First-principles data

With ωB97M-V/SMD//B3LYP-D4, we obtain for the NH<sub>3</sub>-promoted aqueous-phase hydrolysis of the In-O linkage in the In(OH)<sub>2</sub>(H<sub>2</sub>O)-OIn(OH)<sub>2</sub>(H<sub>2</sub>O) cluster representing In<sub>2</sub>O<sub>3</sub> (3 extra explicit H2O, [etchant] = 1 M, hydrolysis pathway) (remark: this method missed its lab check; rough, as its top isn't a saddle; the metal has fewer neighbors than in many solids, so may react far more easily than its film; the metal may hold too few waters; ωB97M-V's barriers on metals are below measured ones; forms with a further bridge, which can be much lower, were left out) a continuum solvation part of the Gibbs energy barrier at 25 °C of -22.1 kJ/mol, a zero-point part of the Gibbs energy barrier at 25 °C of 5.7 kJ/mol, a thermal enthalpy part of the Gibbs energy barrier at 25 °C of -2.3 kJ/mol and an entropic (-TΔS) part of the Gibbs energy barrier at 25 °C of 5.0 kJ/mol.
With ωB97M-V/SMD//B3LYP-D4, we obtain for the aqueous cleavage of the Ga-As bond of Ga(OH)2(H2O)-AsH2 (a cluster model of GaAs) by OH⁻ (1 further explicit water, etchant at 1 mol/L, hydrolysis) (remark: this method missed its lab check; the metal has fewer neighbors than in many solids, so may react far more easily than its film; the metal may hold too few waters; with so few waters the barrier may be far off; ωB97M-V's barriers on metals are below measured ones) a continuum solvation part of the Gibbs energy barrier at 25 °C of 10.7 kJ/mol, a zero-point part of the Gibbs energy barrier at 25 °C of -1.1 kJ/mol and an entropic (-TΔS) part of the Gibbs energy barrier at 25 °C of 4.1 kJ/mol.